HSE06 run on zinc platinocyanide (ZnPt(CN)4) [P42/mcm, tetragonal] finished: calculated E_g (direct) = 5.58 eV
r2SCAN run on Pt12Si5 [P4/n] finished: shear modulus = 46 GPa, Young's modulus = 129 GPa
r²SCAN+rVV10 run on Sc6IrSb2 [P-62m], (10-10) surface finished: surface energy per unit area = 1.17 J/m²
RPBE run on NbW [Cmmm, orthorhombic] (remark: +2.92 eV on another face) finished: RPBE adsorption energy difference E_ads(C) − E_ads(O) = 2.63 eV
r2SCAN run on VFe4 [Fmmm], (113) surface finished: E_vac − E_F = 4.51 eV
r²SCAN, for its lowest face run on Zr2ZnIn3 [Cmmm, orthorhombic] finished: γ_s = 1.19 J/m², Φ = 4.00 eV
r²SCAN+U run on In3CrF6 [Pmn21, orthorhombic] (remark: the magnetic order is undecided) finished: maximum local magnetic moment = 2.40 μB, saturation magnetic polarisation J_s = 0.19 T, lowest energy among non-FM spin configurations, referenced to FM = 0.0 meV per magnetic atom
r²SCAN+rVV10 run on chalcopyrite copper gallium ditelluride, neutral Te-site vacancy finished: change in total cell magnetization due to one vacancy = 0.00 μB
r²SCAN+rVV10 run on Sc2Rh3Au3 [Pmmm] finished: V/N = 15.9 Å3/atom
HSE06 run on Pr3ErO6 [R-3, rhombohedral] (remark: 4f levels left out) finished: calculated energy gap = 5.44 eV
r2SCAN run on Hf2Zr8MnSb5 [I422, tetragonal] finished: calculated density = 8.38 g/cm3, decomposition energy (negative if stable) = 6 meV per atom, atomisation energy per atom = 5.32 eV/atom, density of states at the Fermi level = 0.68 per eV per atom
r2SCAN run on Bi3PdGe6O18 [P1] (remark: the magnetic order is undecided) finished: maximum local magnetic moment = 0.48 μB, saturation magnetic polarisation J_s = 0.03 T, lowest energy among non-FM spin configurations, referenced to FM = 0.0 meV per magnetic atom